First-principles data

Q: What does DFT-PBEsol give for Lu3Ru2Al (P4/mmm)?
A: The density of states N(E) averaged over approximately E_F ± 0.2 eV is 0.537 states/eV per atom.

Task: estimate the DFT (r2SCAN) result for monoclinic Ni3In2Te2 (C2/m) (+1% equibiaxial strain in (100)).
Answer: density of states N(E) averaged over approximately E_F ± 0.2 eV 0.470 states/eV per atom, strain energy per atom 1.335 meV/atom and ⟨σ_∥⟩ (tension positive) 1.153 GPa

Q: What does OFR2 give for orthorhombic Co2Cu4AgPt (Pmm2)?
A: The density of states N(E) averaged over approximately E_F ± 0.2 eV is 0.672 states/eV per atom, the spin polarization near E_F is -53.61 % and the maximum local spin moment is 1.792 μ_B.

Task: estimate the DFT-PBEsol result for Cs3In3P2 (R-3m) (on the lattice of Cs3Ag3P2).
Answer: density of states N(E) averaged over approximately E_F ± 0.2 eV 0.831 states/eV per atom